According to HSE06 hybrid DFT, Si-on-Ga substitution near the SiO2/polar GaN interfaces (depth 3.3 Å in GaN, interface 1 = Ga-polar (0001) GaN meeting SiO2, 4 N nearest neighbours) (remark: one site in one model; one charge is only metastable; this method missed its lab check) has an E_t − E_v (0/-1), GaN of 3.60 eV, an E_CBM(GaN) − ε(0/-1) of -0.39 eV, a defect level (0/-1) above E_V of a-SiO2 of 4.62 eV and an E_CBM(a-SiO2) − ε(0/-1) of 2.85 eV. According to r²SCAN on r²SCAN+rVV10 geometries, a C atom (in a molecule with no bond to the surface; bonded to 3 H and C; one of 3 alike) of intact adsorbed (3-aminopropyl)triethoxysilane on hydroxylated α-Al2O3(0001) slab carrying 15.3 bridging OH groups per square nanometer of surface (coverage 0.73 × 10¹⁴ cm⁻²) has a Bader charge on C in the ground state of -0.01 e, an atoms-in-molecules (AIM) charge on C with the core vacancy present and its charge counted of -1.10 e, an adsorbate Bader electron gain in the core-hole state (overstates charge transfer) of 0.06 and an initial-state ΔBE(C 1s) range across like atoms (max − min) of 0.33 eV. At the CCSD(T)//ωB97X-D3(BJ) level, the gas-phase ion-pair formation e⁻ + Ga(MeCp)Me → GaMe⁺ + MeCp⁻ + e⁻ (remark: not checked against measurements) shows a minimum energy thermochemically required for the reaction at 0 K of 7.43 eV. According to HSE06 + transition-state theory with a kT/h prefactor, an O₂Si≡Si• centre near the SiO2/Si(001) interface, model 2 (0.9 Å into the amorphous SiO2 from interface 1, total charge 0, reaction: Si-H + NH3 → Si-NH2 + H2) (remark: one path at one site in one model; not checked against measurements) has a log10 of the zero-point-energy-corrected forward reaction frequency in Hz (s⁻¹) at 125 °C of -1.6, a log10 of the zero-point-energy-corrected forward reaction frequency in Hz (s⁻¹) at 400 °C of 4.6, a log10(k_rev/s⁻¹) with zero-point energy correction at 125 °C of 3.4 and a log10(k_rev/s⁻¹) with zero-point energy correction at 400 °C of 7.5.